Calculated properties

Calculations on the second transition state in the aqueous cleavage of the Y-O bond of Y(OH)2(H2O)-OSi(OH)3 (a cluster model of a silicate of Y) by F⁻ (3 further explicit waters, etchant at 1 mol/L, a path on which the metal first binds the new group; at this point: Y-O breaks) with B3LYP-D4/C-PCM yield an Y(central)–O(leaving) bond length of 3.058 Å and a modulus of the imaginary frequency ωi of 62 1/cm.
With r2SCAN+rVV10 on rev-vdW-DF2 geometries, we obtain for an ordered monolayer of the carboxylic acid C11H5F17O2 (R-COOH → RCOO* + ½ H2, R = 1H,1H,2H,2H-perfluorodecyl) on bare Pd(111) (remark: not checked against measurements; r2SCAN+rVV10's magnetism here may be an artefact; a small difference, which magnifies errors) an incremental reaction energy per added molecule (3.05 → 3.81 nm⁻², negative if exothermic) of -1.2 eV.
With DFT-HSE06, we obtain for the complex formed by Al-site Li and Al-site Sc in wurtzite aluminium nitride (charge -1, spin 1/2, about Cs symmetry, nucleus: N with 3 Al at 1.82 to 1.85 Å and 1 Li at 1.95 Å, 3.21 Å from the atom with the most spin, mean of 2 alike) (remark: the sign means little, as η is near 1) a ¹⁴N quadrupole coupling constant e²qQ/h of 0.56 MHz and a η of 0.94.
Calculations on C at a vacancy of Ni near Ni on Si's site in nickel disilicide in #225 with RPBE + defect scattering theory (remark: not checked against measurements; the real crystal may never be dilute in its defects; may depend on the cell's size) yield a specific residual resistivity (dilute limit) of 36.2 μΩ cm per at.%.
With rev-vdW-DF2, we obtain for atomic Cl on the Si-terminated C49-TiSi2(021) surface (axes a < c < b, 1.2 Cl atoms/nm², most stable site) (remark: the real surface would probably be partly covered by its own adatoms) a h_Cl above the clean-surface top atomic plane of 1.19 Å, a r(Cl–nearest Si) of 2.17 Å, a r(Cl–nearest Ti) of 2.58 Å and a net Bader charge of Cl of -0.72 e.
Calculations on C2H5 adsorbed on Ir(111) precovered with 11.6 F per nm² (1.03 nm² cell) with rev-vdW-DF2 (remark: this method missed its lab check on clean surfaces) yield a formation energy w.r.t. CH₄(g) + H₂(g) of 0.16 eV and a ΔE_ads relative to the clean surface (positive = weaker adsorption) of -0.62 eV.
With rev-vdW-DF2, we obtain for the band of the skeletal bend at C bonded to three C and N (mixed with the motion of the slab's own bonds; the lower in wavenumber of 2 such; 3 modes per cell) at the reacting site after the step Si-H* + Mo(NtBu)2(NMe2)2 → Si-Mo(NtBu)2(NMe2)* + HNMe2 on 2×1-reconstructed (100) face of silicon with one hydrogen atom chemisorbed on every dimer atom (1.2 nm² cell) (remark: the product may have lower forms) an ω_harm (intensity-weighted mean) of 359 1/cm.
Calculations on the polar Pca2₁ phase of HfO₂ with 12.5 cat.% Sc and 6.25 cat.% Mo (stress-free, one quasi-random Hf26Sc4Mo2O64 cell, uniform polarization reversal with the polar and spacer layers swapping roles) with DFT-PBEsol (remark: not checked against measurements) yield an end-point energy difference of the switching path (final minus initial) at fixed dopant arrangement of 1.4 meV per formula unit and a spontaneous polarization Ps (half the switched charge along c) of 49.6 μC cm⁻².
With rev-vdW-DF2 on r2SCAN+rVV10 geometries, we obtain for the reaction Si-Si + HBr → Si-Br + H-Si of one molecule with one Si-Si bond in hydrogenated amorphous silicon, with 10% H (modelled as H12Si108) (at one 2.35 Å bond picked as typical, with the attacked Si bonded to 4 Si, and the leaving Si to 4 Si at angles of 98°, 100° and 102° to the bond) (remark: the same calculation in r2SCAN+rVV10 missed its lab check on reaction energies; a learned potential made the glass; some cells of the glass have a lower form; the molecule splits at another bond first) an energy of the product minus that of the free molecule plus the empty glass of 1.61 eV.
With DFT-r2SCAN, we obtain for the Cu_Ru-O_i pair in elemental ruthenium in #194 (96-site supercell, 3.10 Å apart, sharing 2 host neighbours, O beside 4 Ru) (remark: not checked against measurements; the interaction reaches far, so further shells and periodic images may matter) an E_bind (> 0 attractive, < 0 repulsive) of 0.139 eV.
With ωB97M-V//ωB97X-D3(BJ), we obtain for gaseous NbF4(NEtMe) (name: (ethylmethylamido)tetrafluoroniobium) (remark: not checked against measurements) a first vertical ionization energy of 9.94 eV, a vertical first electron affinity of 0.77 eV, an AEA of 1.69 eV and an anion VDE of 2.24 eV.
Calculations on platinum dialuminide in #225 (fluorite-type structure, under a constant hydrostatic tension of 2 GPa, in shear on (001) along [110], other stresses relaxed, stress and strain counted from the hydrostatic state) with DFT-r2SCAN (remark: past the first instability in r2SCAN) yield a minimum Al–Al distance at maximum stress among atoms that are neighbors in the unstrained crystal of 2.72 Å, a maximum Al-Al distance at maximum stress among pairs that are neighbors at zero strain of 3.55 Å, a smallest platinum–aluminum separation at maximum stress between atoms that were neighbours at zero strain of 2.44 Å and a length of the longest original Pt–Al bond at the stress maximum of 3.00 Å.
Calculations on one Kr atom in amorphous phase of LaAlO₃ (at one cell's lowest site, centred 1.92 Å from the nearest atom of the undisturbed glass, closest contact Kr to O 2.87 Å) with rev-vdW-DF2 on r2SCAN+rVV10 geometries (remark: not checked against measurements; a learned potential made the glass; bonds of the glass change) yield a binding energy of the dissolved species in the host (free gas as zero, negative if bound) of 1.18 eV.
Calculations on the etch step *Hf + *OH + HF(g) → *Hf-F + H2O(g) (HF turning OH into H2O; once the site has reacted with 1 HF) on uncovered amorphous HfO₂ surface (1.19 nm² cell) with rev-vdW-DF2//r2SCAN+rVV10 (remark: not checked against measurements; a higher saddle may lie on the way; one patch of a glass that a learned potential made) yield an overall barrier including desorption (largest rise from any state to a later one) of 0.43 eV.
With r2SCAN+rVV10, we obtain for the etch step HF(g) → F (on 1 Y) + H (on 1 O) (HF splitting its H-F bond, starting over Y and O) on fluorinated bixbyite Y2O3(111), with 9.3 F per nm² (1.94 nm² cell) (remark: the surface has many forms, and lower ones may exist) a zero-point vibrational energy correction to the adsorption energy before reaction of 0.07 eV and a zero-point contribution to the reaction energy, referenced to the separated reactants and taken to the product of 0.10 eV.
Calculations on the band of the bend of CH bonded to two C and Hf (mixed with the C-C stretch of CH bonded to two C and Hf; the 3rd highest in wavenumber of 5 such; 8 modes per cell) at the reacting site after the step O-Hf(C5H5)2Cl* + H2O → O-Hf(C5H5)2(OH)* + HCl (earlier: HfCp2Cl2 binds at O-H and loses Cl as HCl) on alpha-cristobalite SiO₂ (101) surface carrying 4.9 × 10¹⁴ single silanols/cm² (1.6 nm² cell) with DFT-PBEsol (remark: not checked against measurements; another conformer than in r2SCAN+rVV10; the product may have lower forms) yield an absolute IR intensity A per cell (E-field perpendicular to the surface) of 44 km/mol.
With ωB97X-D3(BJ), we obtain for the gas-phase reaction Ru(dmbd)(CO)2 + SiH3NHSiH3 → RuH(N(SiH3)2)(dmbd)(CO)2 (second reactant: a molecular model of an imide bridge; surface modeled: silicon nitride; dmbd: 2,3-dimethylbutadiene) (remark: the new group bends back onto the metal, which a surface may not allow; an atom bridges the metal and another atom in the product) a Mayer bond order of the new Ru-N bond in the product of 0.40.
Calculations on wurtzite-structure GaN containing 4.17 at.% beryllium and 4.17 at.% silicon relative to total cations (stress-free, one quasi-random Ga44Be2Si2N48 cell, uniform polarization reversal through the layered hexagonal structure) with DFT-r2SCAN (remark: not checked against measurements) yield a ΔEsw (switching barrier) of 488.8 meV per formula unit, an end-point energy difference of the switching path (final minus initial) at fixed dopant arrangement of -1.2 meV per formula unit and a spontaneous polarization Ps (half the switched charge along c) of 135.4 μC cm⁻².
With rev-vdW-DF2, we obtain for the dissociation of adsorbed Zn(C₂H₅)(acac) into adsorbed Zn(acac) and adsorbed C₂H₅ on Co(0001) (acac: acetylacetonate) (remark: this method missed its lab check; a bond is so stretched that an adsorbate may be little more than its pieces) a forward barrier Ea,fwd, referenced to the adsorbed reactant of 0.32 eV.
With r2SCAN+rVV10//rev-vdW-DF2, we obtain for Al(CH₃)₃ adsorbed on (110)-oriented, Al/Ir-terminated IrAl after prior adsorption of 7.8 CH₃ per nm² (1.02 nm² cell) (remark: a rough estimate, and no saddle; the path's top lies elsewhere) a penetration barrier through the adlayer, relative to the gas-phase molecule of 1.42 eV.
Calculations on O on N's site next to interstitial H in BN in F-43m (charge 0, C3v symmetry, atom: the defect's H, with 1 B as neighbours) with DFT-r2SCAN yield an on-site IFC along the stiffest principal axis (rest of the lattice fixed) of 33.2 eV/Å², a middle eigenvalue of the on-site force-constant matrix with all other atoms held fixed of 12.8 eV/Å², an on-site force constant along the softest direction (all other atoms fixed) of 12.7 eV/Å² and a harmonic zero-point energy difference (H minus D) of 119 meV.
Calculations on Ta-site Zr in tantalum disilicide in #180 (rich limits set by the pure elements or spontaneous vacancies, ignoring other compounds) with optB86b-vdW on r2SCAN geometries (remark: not checked against measurements) yield a dissolution energy of Zr from bulk Zr (Ta-rich) of -0.27 eV and a dissolution energy of Zr from bulk Zr (Si-rich) of -1.63 eV.
With r2SCAN with HSE06 band edges, we obtain for Bi on Zn's site in MgZnO2 in Pmc21 (an ordered alloy) (remark: spin-orbit coupling matters here, and is left out; a charge may not be stable; an unsure finite-size correction; the host's gap may be too narrow) a (3+/2+) triple donor level above the valence band of 0.19 eV and a (3+/2+) triple donor level below the conduction band of 3.67 eV.
With r2SCAN+rVV10, we obtain for the reaction Al(CH3)2* → AlCH3* + CH3* (decomposition of an adsorbed fragment; the group's CH3 moves to a surface Al atom that is bonded to its site, and its Al atom bonds to a surface As atom that is two bonds from its site) at two bonded surface atoms (Al-CH3 and As-Al(CH3)2) on otherwise unpassivated AlAs(110) surface (1.36 nm² cell) (remark: the surface rearranged as it relaxed) a zero-point-energy correction to the energy barrier from the initial state of the path of -0.02 eV and a zero-point vibrational contribution to the energy of reaction of 0.02 eV.
With DFT-r2SCAN, we obtain for Ag self-diffusion in bulk fcc Ag (remark: this method missed its lab check) a Qd, including any defect formation of 1.45 eV.
With PBEsol ΔSCF on r2SCAN+rVV10 geometries, we obtain for a C atom (bonded to O and Ru, and to 3 W of the surface; one of 2 alike) of intact adsorbed tricarbonyl(1,3-cyclohexadiene)ruthenium on clean W(110) (coverage 0.88 per nm²) (remark: its lab check passed, but had no case like this; partly dissociated, with a bond stretched by over 18%) a C 1s core-level binding energy (CLBE, Fermi-level reference, aligned to one measured peak) of 284.92 eV.
Calculations on interstitial H in amorphous In-Hf oxide (In:Hf = 5:1) (charge -1, with H bonded to In at 1.82 Å, In at 2.04 Å, and 2.44 Å from the nearest O) with DFT-r2SCAN (remark: a learned potential made the glass; this method's wavenumbers just missed their lab check) yield a top harmonic frequency among the H vibrations of 1646 1/cm and a H Bader charge of -0.47 e.
With DFT-r2SCAN, we obtain for a Ga atom (bonded to 6 O at 1.95 to 2.08 Å) in amorphous In-Ga oxide (In:Ga = 1:5) (defect-free, quenched sample 7) (remark: such values missed their lab check; a learned potential made the glass) a quadrupole interaction constant C_Q of the ⁷¹Ga nucleus of 14.8 MHz and a quadrupole asymmetry parameter η of 0.40.
With DFT-HSE06, we obtain for monoclinic (P21/c) HfO₂ with Al on 6.25% of cation sites and H on 3.12% of anion sites (stress-free, one quasi-random Hf30Al2O62H2 cell) (remark: not checked against measurements) a smallest pseudocubic lattice constant of 5.127 Å, an intermediate pseudo-cubic cell parameter of 5.137 Å and a pseudocubic long-axis length of 5.284 Å.
Calculations on a 4-layer stack of GaS in AbbA BccB CbbC BaaB stacking (sites lettered from the bottom, anions in capitals) with HSE06 on r2SCAN+rVV10 geometries (remark: not checked against measurements) yield a difference in mean electrostatic potential at the atomic sites (layer 2 minus layer 1, counted from the bottom) of 0.4 mV, a difference in mean electrostatic potential at the atomic sites (layer 3 minus layer 2, counted from the bottom) of 0.0 mV and a difference in mean electrostatic potential at the atomic sites (layer 4 minus layer 3, counted from the bottom) of -14.2 mV.
With DFT-r2SCAN, we obtain for a Zn atom (bonded to 4 O at 1.95 to 2.06 Å) in amorphous In-Ga-Zn oxide (In:Ga:Zn = 1:2:1) (defect-free, quenched sample 8) (remark: such values missed their lab check; a learned potential made the glass; the sign means little, as η is near 1) a ⁶⁷Zn C_Q of -21.7 MHz and a quadrupole asymmetry parameter η of 0.91.
Calculations on the gas-phase dissociative ionization e⁻ + NbCl4(OSiMe3) → NbCl4⁺ + OSiMe3 + 2 e⁻ with B2GP-PLYP-D3(BJ)//ωB97X-D3(BJ) (remark: not checked against measurements) yield a thermodynamic threshold (T = 0 K) of 11.95 eV.